Calculated properties

With hybrid DFT (HSE06), we obtain for an O atom (bonded to 1 Al at 1.82 Å and 2 Zr at 2.09 to 2.11 Å; 0.2 Å from the defect's centre; at the interface) at an O vacancy (charge +1; spin moment 1 μB; 0.1 Å into the amorphous Al2O3 from the interface) in a stack of a-ZrO2/a-Al2O3 stack (remark: one small model of the interface; atoms move off their sites; the defect has rebonded away from its first site) an intrinsic-atomic-orbital (IAO) charge of O (ground state) of -0.83 e.